Computed values

r²SCAN gives U3PdK2O12 in R-3m, #166 a mean Bader charge (K) of 0.93 e, a mean Bader charge (Pd) of 1.63 e, a mean Bader charge (U) of 3.02 e and a mean Bader charge (O) of -1.05 e.

r²SCAN gives PdTl2Rb2O6 in C2/m, #12 a mean Bader charge (Rb) of 0.86 e, a mean Bader charge (Tl) of 1.49 e, a mean Bader charge (Pd) of 1.49 e and a mean Bader charge (O) of -1.03 e.

r2SCAN+U predicts that NiCo2Mn3P6O24 in P1, #1 has a mean Bader charge (Ni) of 1.47 e, a mean Bader charge (Co) of 1.52 e, a mean Bader charge (Mn) of 2.14 e, a mean Bader charge (P) of 3.90 e and a mean Bader charge (O) of -1.43 e.

r2SCAN+rVV10 gives C13H10ClNO2 in P1 a mean Bader charge (C) of 0.25 e, a mean Bader charge (H) of 0.07 e, a mean Bader charge (O) of -1.21 e, a mean Bader charge (N) of -1.29 e and a mean Bader charge (Cl) of -0.25 e.

r2SCAN+rVV10 gives BiAg4Sr2Sb3 in P-4m2, #115 a mean Bader charge (Sr) of 1.45 e, a mean Bader charge (Ag) of -0.27 e, a mean Bader charge (Bi) of -0.10 e and a mean Bader charge (Sb) of -0.58 e.

r2SCAN+rVV10 predicts that Tl3SiTe3 in P-1, #2 has a mean Bader charge (Tl) of 0.44 e, a mean Bader charge (Si) of 0.71 e and a mean Bader charge (Te) of -0.68 e.

r²SCAN predicts that Au2Pt2Sc5 in Cmce, #64 has a mean Bader charge (Sc) of 1.61 e, a mean Bader charge (Pt) of -2.12 e and a mean Bader charge (Au) of -1.92 e.

r²SCAN predicts that MoLaBO6 in P21/c, #14 has a mean Bader charge (La) of 2.31 e, a mean Bader charge (Mo) of 2.77 e, a mean Bader charge (B) of 2.43 e and a mean Bader charge (O) of -1.25 e.

r²SCAN predicts that PdRh3La4 in Pmm2, #25 has a mean Bader charge (La) of 1.31 e, a mean Bader charge (Rh) of -1.34 e and a mean Bader charge (Pd) of -1.23 e.

r²SCAN gives ZnNi3B in P63/mmc, #194 a mean Bader charge (Ni) of -0.08 e, a mean Bader charge (Zn) of 0.33 e and a mean Bader charge (B) of -0.08 e.

r²SCAN predicts that AgCo2Sc3 in P4/mmm, #123 has a mean Bader charge (Sc) of 1.44 e, a mean Bader charge (Co) of -1.57 e and a mean Bader charge (Ag) of -1.19 e.

r²SCAN gives Sn4Ag3ScLa2 in P-4m2, #115 a mean Bader charge (La) of 1.54 e, a mean Bader charge (Sc) of 1.47 e, a mean Bader charge (Ag) of -0.63 e and a mean Bader charge (Sn) of -0.67 e.